Calculations on a neutral Si-site vacancy (v$_{Si}$) (site 1 of 2) in trigonal VSiC$_{2}$ (space group P3m1, no. 156) (32 atoms per supercell, pure elements as reference) with LAK (remark: doubtful: it includes the strain energy of another functional's geometry) yield a formation energy E$_{f}$ of 5.89 eV.
With DFT-PBEsol, we obtain for a neutral N vacancy (site 1 of 2) in Ba3Si6N4O9 (space group P3) (44-atom cell, from the pure elements) a formation energy E$_{f}$ of 6.19 eV.